## rhombohedral Al2Ga2Pt3 (space group R-3m)
DFT-r2SCAN results
formation energy from the elements: -0.81 eV per atom

## pyrite-type PtP2 (space group Pa-3)
HSE06+D3 results
formation energy from the elements: -0.89 eV per atom

## rhombohedral CdAgSb2O7 (space group R3m)
DFT-r2SCAN results
formation energy from the elements: -1.29 eV per atom

## LaTeCl (space group Pnma)
r2SCAN+rVV10 results
formation energy from the elements: -2.37 eV per atom